one Cd atom on free-standing monolayer h-BN with a Stone-Wales defect, where it lands from above; r²SCAN+rVV10 (remark: the atom heals the defect); Q_B(Cd) 0.03 e; m_Hirshfeld(Cd) 0.00 μB; net spin magnetization 0.0 μB; nearest-neighbor Cd–N distance 3.56 Å; nearest-neighbor Cd–B distance 3.58 Å
W in Pm-3n, Cd migration by the vacancy mechanism, on W's site, paired with a vacancy of W; r2SCAN; Bader charge on Cd in the most stable configuration 0.01 e; magnetic moment of Cd in the lowest-energy state 0 μB; relaxation volume Ω_rel of the lowest-energy state -4.1 Å3; shortest Cd–W interatomic distance in the most stable configuration 2.76 Å